Simulation summary

## MgBe2P2 [P-3m1]
hybrid DFT (HSE06) results
V/N: 14.2 Å³ per atom

## CsAuCd2P2 [C2/m]
r²SCAN+rVV10 results
V/N: 27.2 Å³ per atom

## NaSi2BO6 [I-4]
DFT (r2SCAN) results
formation energy from the elements: -2.75 eV/atom

## K2Ca2CuO2(CO3)2 [Ccce]
DFT (r2SCAN) results
D_calc: 3.34 g/cc
energy above the lowest-energy combination of other phases: 16 meV atom⁻¹
cohesive energy Ec: 5.30 eV/atom

## ZnBeCl4 [I-4]
DFT (PBE) results
formation energy from the elements: -1.32 eV/atom

## Tl2HgSnTe4 [I-42m]
DFT (PBE) results
formation energy from the elements: -0.23 eV/atom

## PbMn7O12 [Im-3]
DFT (r2SCAN) results
formation energy from the elements: -1.99 eV/atom

## NbNiBe [Pnma], NM calculation
DFT (r2SCAN) results
V/N: 11.9 Å³ per atom